Q: What does RPBE give for Sn3N4 in P31c (remark: doubtful: it includes the strain energy of another functional's geometry)?
A: The E_f is 0.48 eV per atom.

Task: estimate the HSE06@PBE result for wurtzite GaAs.
Answer: calculated E_g 1.39 eV
In experiments on GaAs (F-43m), the band gap is 1.42 eV (300 K, bulk).

Task: estimate the LDA result for InGaS2 in P3m1.
Answer: E_f -0.69 eV per atom

Q: What does r²SCAN give for ScCu2GaO4 in P2/m?
A: The calculated E_g is 1.60 eV.

Q: What does PET-OMat-S (machine-learned potential) give for Au2AlSn in P-6m2 (remark: without LO-TO splitting)?
A: The top zone-centre optical mode is 182 cm^-1.

Q: What does PBEsol give for an isolated sheet of Ge2Sb2S5 (constrained to the Ge2Al2S5 lattice)?
A: The electron work function is 4.66 eV.

Task: estimate the PBEsol result for In2AlBZrO6 in R3m (remark: doubtful: it relaxed to a cell whose proportions differ from the given one's by over 8%).
Answer: E_f -2.22 eV per atom

Task: estimate the r²SCAN result for Ba2TiVO6 in P4/mmm.
Answer: density of states within about 0.2 eV of the Fermi energy 0.187 states/eV per atom, spin polarization P close to the Fermi level 99.95 % and highest spin magnetic moment among all atomic sites 1.031 Bohr magnetons

Q: What does PBE+D3(BJ) give for HfSe2 in P21/c?
A: The lattice constant a is 6.237 Å, the unit cell dimension b is 6.702 Å, the c-axis length is 6.470 Å, the D_calc is 8.338 g/cm^3, the average nearest-neighbor distance is 2.666 Å and the lattice angle β of the conventional cell is 97.72 °.
Measurements on HfSe2 (P-3m1) find a density of 7.46 g/cm³.

Q: What does PBEsol give for AlBAs2 in I212121 (-1% uniaxial strain along [001])?
A: The mean atomic volume is 17.8 Å³/atom.

Task: estimate the PBEsol result for HfWO5 in Pmma (pressure: 10 GPa) (remark: without LO-TO splitting).
Answer: top zone-centre optical mode 1023 cm^-1

Q: What does PBEsol give for AuTlTe2 in I-4m2 (-2.25% (001) biaxial strain)?
A: The mean atomic volume is 28.0 Å³/atom.

Q: What does revPBE give for an isolated sheet of GeI2 (remark: without LO-TO splitting)?
A: The top zone-centre optical mode is 171 cm^-1.

Task: estimate the PBE+U result for Eu3Au3Sb4 in I-43d.
Answer: magnetic moment 0.00 Bohr magnetons per atom

Task: estimate the RPBE+SOC result for NaMoS3 in Pm-3m (pressure: 1.5 GPa).
Answer: density of states within about 0.2 eV of the Fermi energy 0.515 states/eV per atom

Task: estimate the PBE result for Ga4N3F3 in C2.
Answer: CBM effective mass 0.18 m0